Calculated properties

crystal & space group & case & functional & result & lab value \\
\hline
AlCuCl$_{4}$ & Cmmm & - & PBEsol & D$_{calc}$ 3.131 g/cc; average nearest-neighbor distance 2.334 angstrom; a 7.786 angstrom; b-axis lattice constant 9.118 angstrom; c lattice constant 3.471 angstrom; avg. NN distance at the Al site (6 neighbors) 2.345 angstrom & - \\
B2 RuSc & - & -1.5% uniaxial strain along [110] & PBEsol & D$_{calc}$ 7.654 g/cc; average nearest-neighbor distance 2.720 angstrom; shortest center-to-vertex distance in the Ru coordination polyhedron 2.720 angstrom; longest Ru bond length in the first coordination shell 2.760 angstrom; average Poisson strain 0.529 % & unstrained RuSc (B2, Pm-3m): density = 7.4 g/cm³ \\